Computed values

HSE06 on r2SCAN geometries predicts that an O atom (bonded to 2 Ga and 1 Zn; 2.76 Å from the defect) at an O vacancy with one H 2.4 Å away (charge -1; as H on metal; the missing O was bonded to 3 Ga; the metals nearest to the vacant site are Ga at 1.5 Å, Ga at 1.7 Å, Ga at 2.1 Å, Ga at 3.1 Å and Zn at 3.4 Å) in a-Ga-Zn-O (cation ratio Ga:Zn = 5:1) (remark: such values missed their lab check; a learned potential made the glass; metals trap two of the electrons) has an electric quadrupole coupling constant C_Q of the O-17 nucleus of 4.74 MHz.
HSE06 on r2SCAN geometries predicts that an O atom (bonded to 3 In and 1 Zn; 3.85 Å from the defect) at an O vacancy holding one H (charge -1; as H on metal; the missing O was bonded to 3 In and 1 Ga; nearest metals In at 2.0 Å, Ga at 2.1 Å, In at 2.2 Å, In at 2.2 Å and Zn at 3.3 Å) in amorphous indium gallium zinc oxide with an atomic ratio of In:Ga:Zn = 3:1:2 (remark: such values missed their lab check; a learned potential made the glass; it may ionize in a larger cell; metals trap two of the electrons, and in HSE06 such forms are almost never as stable as charge +1) has an electric quadrupole coupling constant C_Q of the O-17 nucleus of 3.58 MHz.
HSE06 on r2SCAN geometries predicts that an O atom (bonded to 1 In, 1 Ga and 1 Zn; 2.84 Å from the defect) at an O vacancy (charge 0; the missing O was bonded to 2 In, 1 Ga and 1 Zn; nearest metals In at 1.8 Å, Zn at 1.9 Å, In at 2.3 Å, Zn at 3.2 Å and Ga at 3.2 Å) in amorphous In-Ga-Zn oxide (In:Ga:Zn = 1:3:2) (remark: such values missed their lab check; a learned potential made the glass; includes a lasting rearrangement of the glass) has an electric quadrupole coupling constant C_Q of the O-17 nucleus of 3.96 MHz.
DFT (r2SCAN) predicts that an O atom (neighbours Ga at 1.75 Å (which has 3 O), In at 2.15 Å (5 O), In at 2.26 Å (7 O); 2.79 Å from the defect) at an O vacancy (charge +2; the missing O was bonded to 2 Ga; nearest metals Ga at 2.2 Å, Ga at 2.7 Å, Ga at 2.9 Å, In at 3.4 Å and In at 3.5 Å) in a-In-Ga-O (cation ratio In:Ga = 1:2) (remark: such values missed their lab check; a learned potential made the glass) has an electric quadrupole coupling constant C_Q of the O-17 nucleus of 6.84 MHz and an electric field gradient asymmetry parameter of 0.56.
DFT (r2SCAN) predicts that an O atom (bonded to 3 In; 3.31 Å from the defect) at an O vacancy (charge 0; the missing O was bonded to 1 In and 2 Ga; nearest metals Ga at 1.5 Å, In at 2.1 Å, Ga at 2.1 Å, In at 3.0 Å and In at 3.5 Å) in amorphous In-Ga oxide (In:Ga = 2:1) (remark: such values missed their lab check; a learned potential made the glass) has an electric quadrupole coupling constant C_Q of the O-17 nucleus of 4.04 MHz and an electric field gradient asymmetry parameter of 0.31.
LAK on r2SCAN geometries gives an O atom (bonded to 1 Ga and 2 Zn; 3.67 Å from the defect) at interstitial H (charge +1; as a hydroxyl; nearest metals Ga at 2.3 Å, Zn at 2.3 Å, Zn at 2.7 Å, Ga at 2.8 Å and In at 3.0 Å) in low-density amorphous InGaZnO$_{4}$ (5.53 g/cm³) (remark: such values missed their lab check; a learned potential made the glass) an electric quadrupole coupling constant C_Q of the O-17 nucleus of 5.58 MHz.
LAK on r2SCAN geometries predicts that an O atom (bonded to 2 In and 2 Zn at 1.93 to 2.26 Å) in a-In-Zn-O (cation ratio In:Zn = 1:1) (defect-free quenched configuration #6) (remark: such values missed their lab check; a learned potential made the glass) has an electric quadrupole coupling constant C_Q of the O-17 nucleus of 2.39 MHz.
HSE06 on r2SCAN geometries gives an O atom (bonded to 3 In and 1 Zn; 2.80 Å from the defect) at an O vacancy holding one H (charge -1; as H on metal; the missing O was bonded to 4 In; nearest metals In at 2.1 Å, In at 2.1 Å, In at 2.5 Å, In at 2.6 Å and In at 2.8 Å) in amorphous indium gallium zinc oxide with an atomic ratio of In:Ga:Zn = 3:1:1 (remark: such values missed their lab check; a learned potential made the glass; it may ionize in a larger cell; metals trap two of the electrons, and in HSE06 such forms are almost never as stable as charge +1) an electric quadrupole coupling constant C_Q of the O-17 nucleus of -1.70 MHz.
HSE06 on r2SCAN geometries gives an O atom (bonded to 1 Ga and 2 Zn; 3.93 Å from the defect) at interstitial H (charge -1; as H on metal; nearest metals Ga at 1.6 Å, Zn at 2.1 Å, Zn at 2.8 Å, Ga at 2.9 Å and Zn at 3.5 Å) in a-Ga-Zn-O (cation ratio Ga:Zn = 2:1) (remark: such values missed their lab check; a learned potential made the glass; usually not the lowest form at this charge; includes a lasting rearrangement of the glass) an electric quadrupole coupling constant C_Q of the O-17 nucleus of 5.57 MHz.
LAK on r2SCAN geometries gives an O atom (bonded to 1 In, 1 Ga and 1 Zn at 1.88 to 2.14 Å) in amorphous indium gallium zinc oxide with an atomic ratio of In:Ga:Zn = 1:2:1 (defect-free quenched configuration #6) (remark: such values missed their lab check; a learned potential made the glass) an electric quadrupole coupling constant C_Q of the O-17 nucleus of 1.87 MHz.
DFT (r2SCAN) predicts that an O atom (bonded to 1 Ga and 3 Zn; 2.79 Å from the defect) at an O vacancy with one H 2.9 Å away (charge -1; as H on metal; the missing O was bonded to 4 Zn; the metals nearest to the vacant site are Zn at 1.1 Å, Zn at 1.6 Å, Zn at 2.2 Å, Zn at 3.2 Å and Zn at 3.3 Å) in amorphous In-Ga-Zn oxide (In:Ga:Zn = 1:1:4) (remark: such values missed their lab check; a learned potential made the glass; metals trap two of the electrons, and in HSE06 such forms are almost never as stable as charge +1; includes a lasting rearrangement of the glass) has an electric quadrupole coupling constant C_Q of the O-17 nucleus of -0.92 MHz and an electric field gradient asymmetry parameter of 0.74.
HSE06 on r2SCAN geometries predicts that an O atom (bonded to 1 In and 3 Zn; 3.21 Å from the defect) at an O vacancy holding one H (charge -1; as H on metal; the missing O was bonded to 1 In and 2 Zn; nearest metals Zn at 1.9 Å, Zn at 2.0 Å, In at 2.4 Å, In at 2.7 Å and Zn at 2.8 Å) in amorphous indium gallium zinc oxide with an atomic ratio of In:Ga:Zn = 5:1:6 (remark: such values missed their lab check; a learned potential made the glass; metals trap two of the electrons, and in HSE06 such forms are almost never as stable as charge +1; the sign means little, as η is near 1) has an electric quadrupole coupling constant C_Q of the O-17 nucleus of -1.52 MHz.
DFT (r2SCAN) gives an O atom (bonded to 2 In and 1 Zn; to 2 In and 2 Zn without the defect; 3.03 Å from the defect) at an O vacancy (charge 0; the missing O was bonded to 3 In and 1 Zn; nearest metals In at 1.2 Å, In at 2.2 Å, In at 2.4 Å, Zn at 2.6 Å and In at 3.6 Å) in a-In-Zn-O (cation ratio In:Zn = 2:1) (remark: such values missed their lab check; a learned potential made the glass; it may ionize in a larger cell) an electric quadrupole coupling constant C_Q of the O-17 nucleus of 5.00 MHz and an electric field gradient asymmetry parameter of 0.86.
HSE06 on r2SCAN geometries gives an O atom (bonded to 1 Ga and 2 Zn; 1.84 Å from the defect) at interstitial H (charge +1; as a hydroxyl; nearest metals Zn at 2.4 Å, Zn at 2.4 Å, Zn at 2.4 Å, Ga at 2.6 Å and Zn at 2.8 Å) in a-Ga-Zn-O (cation ratio Ga:Zn = 1:2) (remark: such values missed their lab check; a learned potential made the glass; includes a lasting rearrangement of the glass; the sign means little, as η is near 1) an electric quadrupole coupling constant C_Q of the O-17 nucleus of 2.33 MHz.
LAK on r2SCAN geometries gives an O atom (bonded to 2 In, 1 Ga and 1 Zn; 2.98 Å from the defect) at an O vacancy holding one H (charge -1; as H on metal; the missing O was bonded to 2 In, 1 Ga and 1 Zn; nearest metals In at 2.1 Å, Zn at 2.1 Å, Ga at 2.3 Å, In at 2.9 Å and Ga at 3.4 Å) in amorphous indium gallium zinc oxide with an atomic ratio of In:Ga:Zn = 2:3:1 (remark: such values missed their lab check; a learned potential made the glass; it may ionize in a larger cell; metals trap two of the electrons, and in HSE06 such forms are almost never as stable as charge +1) an electric quadrupole coupling constant C_Q of the O-17 nucleus of 4.90 MHz.
LAK on r2SCAN geometries predicts that an O atom (bonded to 1 Ga and 2 Zn; 3.35 Å from the defect) at interstitial H (charge -1; as H on metal; nearest metals Zn at 1.6 Å, Ga at 1.8 Å, Zn at 2.9 Å, Ga at 3.0 Å and Ga at 3.3 Å) in amorphous indium gallium zinc oxide with an atomic ratio of In:Ga:Zn = 1:1:2 (remark: such values missed their lab check; a learned potential made the glass; usually not the lowest form at this charge; includes a lasting rearrangement of the glass) has an electric quadrupole coupling constant C_Q of the O-17 nucleus of -3.47 MHz.
r2SCAN with semicore states gives an O atom (bonded to 2 In and 1 Ga at 1.83 to 2.19 Å) in amorphous indium gallium zinc oxide with an atomic ratio of In:Ga:Zn = 4:1:1 (defect-free quenched configuration #7) (remark: such values missed their lab check; a learned potential made the glass) an electric quadrupole coupling constant C_Q of the O-17 nucleus of 3.73 MHz.
HSE06 on r2SCAN geometries gives an O atom (bonded to 2 Ga; 3.89 Å from the defect) at an O vacancy (charge +2; the missing O was bonded to 3 Ga; nearest metals Ga at 1.8 Å, Ga at 2.5 Å, Ga at 2.5 Å, Ga at 2.5 Å and Ga at 3.1 Å) in Ga$_{2}$O$_{3}$ in the amorphous phase (remark: such values missed their lab check; a learned potential made the glass; includes a lasting rearrangement of the glass) an electric quadrupole coupling constant C_Q of the O-17 nucleus of 5.03 MHz.
HSE06 on r2SCAN geometries predicts that an O atom (bonded to 1 In and 2 Ga; 2.75 Å from the defect) at an O vacancy holding one H (charge +1; as H on metal; the missing O was bonded to 2 In and 1 Ga; nearest metals Ga at 1.7 Å, In at 2.2 Å, In at 2.3 Å, In at 3.6 Å and In at 3.7 Å) in a-In-Ga-O (cation ratio In:Ga = 1:1) (remark: such values missed their lab check; a learned potential made the glass) has an electric quadrupole coupling constant C_Q of the O-17 nucleus of 6.21 MHz.
LAK on r2SCAN geometries gives an O atom (bonded to 1 In and 3 Zn; 3.93 Å from the defect) at an O vacancy holding two H (charge +2; as one H on metal and a hydroxyl; the missing O was bonded to 1 In and 3 Zn; nearest metals Zn at 1.9 Å, Zn at 2.0 Å, In at 2.2 Å, Zn at 2.2 Å and Zn at 2.8 Å) in a-In-Zn-O (cation ratio In:Zn = 1:2) (remark: such values missed their lab check; a learned potential made the glass) an electric quadrupole coupling constant C_Q of the O-17 nucleus of 2.24 MHz.
LAK on r2SCAN geometries gives an O atom (bonded to 1 In, 1 Ga and 1 Zn at 1.87 to 2.07 Å) in amorphous indium gallium zinc oxide with an atomic ratio of In:Ga:Zn = 1:4:1 (defect-free quenched configuration #6) (remark: such values missed their lab check; a learned potential made the glass) an electric quadrupole coupling constant C_Q of the O-17 nucleus of 3.40 MHz.
DFT (r2SCAN) predicts that an O atom (bonded to 4 In; 3.59 Å from the defect) at an O vacancy holding one H (charge +1; as H on metal; the missing O was bonded to 4 In; nearest metals In at 2.0 Å, In at 2.1 Å, In at 2.2 Å, In at 2.9 Å and In at 3.5 Å) in amorphous In2O3 (remark: such values missed their lab check; a learned potential made the glass) has an electric quadrupole coupling constant C_Q of the O-17 nucleus of 4.61 MHz and an electric field gradient asymmetry parameter of 0.24.
DFT (r2SCAN) predicts that an O atom (neighbours Zn at 1.90 Å (which has 3 O), Zn at 2.01 Å (4 O), Zn at 2.02 Å (4 O), Zn at 2.04 Å (4 O); 2.41 Å from the defect) at an O vacancy (charge +2; the missing O was bonded to 4 Zn; nearest metals Zn at 1.9 Å, Zn at 2.1 Å, Zn at 2.4 Å, Zn at 2.9 Å and Zn at 2.9 Å) in a-In-Zn-O (cation ratio In:Zn = 1:3) (remark: such values missed their lab check; a learned potential made the glass) has an electric quadrupole coupling constant C_Q of the O-17 nucleus of -2.52 MHz and an electric field gradient asymmetry parameter of 0.57.
HSE06 on r2SCAN geometries predicts that an O atom (bonded to 2 In and 1 Zn; 2.94 Å from the defect) at an O vacancy (charge +2; the missing O was bonded to 2 In and 1 Zn; nearest metals In at 2.2 Å, In at 2.3 Å, Zn at 2.5 Å, Zn at 2.9 Å and Ga at 3.5 Å) in amorphous indium gallium zinc oxide with an atomic ratio of In:Ga:Zn = 2:1:2 (remark: such values missed their lab check; a learned potential made the glass) has an electric quadrupole coupling constant C_Q of the O-17 nucleus of 5.90 MHz.
HSE06 on r2SCAN geometries predicts that an O atom (bonded to 2 In and 1 Zn; 2.82 Å from the defect) at interstitial H (charge -1; as a hydroxyl; nearest metals Zn at 2.1 Å, Zn at 2.3 Å, Zn at 2.4 Å, In at 2.5 Å and In at 2.7 Å) in amorphous In-Ga-Zn oxide (In:Ga:Zn = 2:1:3) (remark: such values missed their lab check; a learned potential made the glass; the structure isn't a minimum in HSE06; metals trap two of the electrons, and in HSE06 such forms are almost never as stable as charge +1; includes a lasting rearrangement of the glass) has an electric quadrupole coupling constant C_Q of the O-17 nucleus of 3.54 MHz.
HSE06 on r2SCAN geometries predicts that an O atom (bonded to 4 Zn; 3.83 Å from the defect) at an O vacancy (charge +2; the missing O was bonded to 4 Zn; nearest metals Zn at 2.1 Å, Zn at 2.4 Å, Zn at 2.5 Å, Zn at 3.1 Å and Zn at 3.2 Å) in a-In-Zn-O (cation ratio In:Zn = 1:5) (remark: such values missed their lab check; a learned potential made the glass; includes a lasting rearrangement of the glass) has an electric quadrupole coupling constant C_Q of the O-17 nucleus of 1.24 MHz.
LAK on r2SCAN geometries gives an O atom (bonded to 3 Ga; 2.81 Å from the defect) at an O vacancy holding one H (charge +1; as H on metal; the missing O was bonded to 3 Ga; nearest metals Ga at 1.5 Å, Ga at 1.9 Å, Ga at 3.4 Å, Ga at 3.6 Å and Ga at 3.6 Å) in a-In-Ga-O (cation ratio In:Ga = 1:5) (remark: such values missed their lab check; a learned potential made the glass; includes a lasting rearrangement of the glass) an electric quadrupole coupling constant C_Q of the O-17 nucleus of 5.73 MHz.
LAK on r2SCAN geometries predicts that an O atom (bonded to 2 In and 2 Zn at 1.93 to 2.28 Å) in amorphous indium gallium zinc oxide with an atomic ratio of In:Ga:Zn = 5:1:3 (defect-free quenched configuration #5) (remark: such values missed their lab check; a learned potential made the glass) has an electric quadrupole coupling constant C_Q of the O-17 nucleus of 3.96 MHz.
LAK on r2SCAN geometries gives an O atom (bonded to 2 In and 1 Ga; 3.75 Å from the defect) at an O vacancy (charge +2; the missing O was bonded to 3 In; nearest metals In at 2.0 Å, In at 2.3 Å, In at 2.4 Å, Ga at 3.1 Å and Ga at 3.4 Å) in amorphous indium gallium zinc oxide with an atomic ratio of In:Ga:Zn = 3:2:1 (remark: such values missed their lab check; a learned potential made the glass) an electric quadrupole coupling constant C_Q of the O-17 nucleus of 4.69 MHz.
r2SCAN with semicore states gives an O atom (bonded to 3 In at 2.07 to 2.08 Å) in a-In-Zn-O (cation ratio In:Zn = 5:1) (defect-free quenched configuration #6) (remark: such values missed their lab check; a learned potential made the glass) an electric quadrupole coupling constant C_Q of the O-17 nucleus of 5.61 MHz.
r2SCAN with semicore states predicts that an O atom (bonded to 1 Ga and 3 Zn at 1.86 to 2.03 Å) in amorphous In-Ga-Zn oxide (In:Ga:Zn = 1:3:6) (defect-free, quenched sample 6) (remark: such values missed their lab check; a learned potential made the glass) has an electric quadrupole coupling constant C_Q of the O-17 nucleus of 2.94 MHz.
HSE06 on r2SCAN geometries predicts that an O atom (bonded to 4 In; 3.38 Å from the defect) at an O vacancy (charge 0; the missing O was bonded to 3 In and 1 Zn; nearest metals In at 2.1 Å, In at 2.1 Å, Zn at 2.6 Å, In at 2.9 Å and Zn at 3.7 Å) in amorphous indium gallium zinc oxide with an atomic ratio of In:Ga:Zn = 10:1:1 (remark: such values missed their lab check; a learned potential made the glass; the sign means little, as η is near 1) has an electric quadrupole coupling constant C_Q of the O-17 nucleus of -2.67 MHz.